{"formula": "second transition state in the aqueous cleavage of the Si-O bond of Si(CH2NH2)(OH)2-OSiH3 (a cluster model of a low-k film or a silane's monolayer) by F⁻", "case": "3 further explicit waters, etchant at 1 mol/L, associative path; at this point: Si-O breaks", "xc": "B3LYP-D4/C-PCM", "r(Si–O_leaving) [Å]": 2.335, "imaginary-mode frequency ν_i (magnitude) [cm^-1]": 173}
{"formula": "gas-phase reaction Si(CH3)3(OCH3) + C6H5OH → Si(CH3)3(OC6H5) + CH3OH", "case": "second reactant: a molecular model of a phenolic hydroxyl; surface modeled: an oxidised carbon mask, or a resist", "xc": "ωB97X-D3(BJ)", "d(Si–O) of the new bond in the first product [Å]": 1.67, "BO_Mayer(Si–O) of the new bond in product 1": 1.07, "Hirshfeld charge of Si in the first product [e]": 0.44, "H-O distance (new bond, second product) [Å]": 0.96, "H–O Mayer bond order in the second product (new bond)": 0.98}
{"formula": "the first intermediate in the aqueous cleavage of the Si-O bond of SiF3-OSi(OH)3 (a cluster model of SiO2) by HF with H3PO4", "case": "3 further explicit waters, etchant at 1 mol/L, its parts already together, associative path; at this point: adduct", "xc": "B3LYP-D4/C-PCM", "r(Si–O_leaving) [Å]": 1.637}
{"formula": "second transition state in the aqueous cleavage of the Si-O bond of Si(OH)2-O in the ring Si(OH)2O(SiH2O)2 (a cluster model of strained SiO2) by HF2⁻", "case": "3 further explicit waters, etchant at 1 mol/L, associative path; at this point: Si-O breaks and H transfer", "xc": "B3LYP-D4/C-PCM", "r(Si–O_leaving) [Å]": 1.920, "imaginary-mode frequency ν_i (magnitude) [cm^-1]": 139}
{"formula": "third transition state in the aqueous cleavage of the Si-O bond of Si(NHSiH3)(OSiH3)(OH)-OSiH3 (a cluster model of silicon oxynitride) by acid hydrolysis with H3O⁺", "case": "3 further explicit waters, etchant at 1 mol/L, associative path; at this point: H transfer", "xc": "B3LYP-D4/C-PCM", "r(Si–O_leaving) [Å]": 1.834, "imaginary-mode frequency ν_i (magnitude) [cm^-1]": 582}
{"formula": "TS1 for Si–O cleavage by HF in the SiO2 cluster model Si(OSiH3)2F-OSiH3 in aqueous solution", "case": "3 further explicit waters, etchant at 1 mol/L, associative path; at this point: Si-F forms and H transfer", "xc": "B3LYP-D4/C-PCM", "r(Si–O_leaving) [Å]": 1.632, "imaginary-mode frequency ν_i (magnitude) [cm^-1]": 123, "Si···F distance for the bond being formed [Å]": 2.151, "∠(incoming group···central atom–leaving group) [°]": 83}
{"formula": "third intermediate in the aqueous cleavage of the Si-O bond of Si(OH)3-OH by HF with HCl", "case": "3 further explicit waters, etchant at 1 mol/L, its parts already together, associative path; at this point: adduct", "xc": "B3LYP-D4/C-PCM", "r(Si–O_leaving) [Å]": 1.991, "Si–F bond distance (new bond) [Å]": 1.672, "∠(new ligand–central atom–leaving group) [°]": 178}
{"formula": "transition-state structure for vapor-phase formation of HOSiH2OSiH2OSiH2OSiH2OH from H2O and cyclo-(OSiH2OSiH2OSiH2OSiH2)", "case": "singlet path; second reactant: a molecular model of a siloxane ring of four Si; surface modeled: silica", "xc": "ωB97X-D3(BJ)", "incipient Si–O bond distance [Å]": 1.86, "Mayer's bond order for the nascent silicon-oxygen bond": 0.80}
{"formula": "the third intermediate in the aqueous cleavage of the Si-O bond of SiF3-OSiH3 (a cluster model of SiO2) by F⁻ with NH4⁺", "case": "3 further explicit waters, etchant at 1 mol/L, its parts already together, associative path; at this point: adduct", "xc": "B3LYP-D4/C-PCM", "r(Si–O_leaving) [Å]": 1.952}
{"formula": "the intermediate in the aqueous cleavage of the Si-O bond of SiF-O at a corner of the cage Si4O6, whose other corners bear H (a cluster model of SiO2) by HF with H3O⁺", "case": "3 further explicit waters, etchant at 1 mol/L, its parts already together, associative path; at this point: adduct", "xc": "B3LYP-D4/C-PCM", "r(Si–O_leaving) [Å]": 1.836}
{"formula": "TS1 of Si(OH)2F-OSiH3 + H2O (Si–O scission, H3PO4-assisted, aqueous, SiO2 cluster model)", "case": "3 further explicit waters, etchant at 1 mol/L, associative path; at this point: Si-O forms", "xc": "B3LYP-D4/C-PCM", "r(Si–O_leaving) [Å]": 1.618, "imaginary-mode frequency ν_i (magnitude) [cm^-1]": 164, "Si···O distance for the bond being formed [Å]": 2.279, "∠(incoming group···central atom–leaving group) [°]": 83}
{"formula": "first transition state in the aqueous cleavage of the Si-O bond of Si(OH)3-OHf(OH)3 (a cluster model of a silicate of Hf) by acid hydrolysis with H3O⁺", "case": "3 further explicit waters, etchant at 1 mol/L, associative path; at this point: Si-O forms", "xc": "B3LYP-D4/C-PCM", "r(Si–O_leaving) [Å]": 1.693, "imaginary-mode frequency ν_i (magnitude) [cm^-1]": 149, "Si···O distance for the bond being formed [Å]": 2.211, "∠(incoming group···central atom–leaving group) [°]": 82}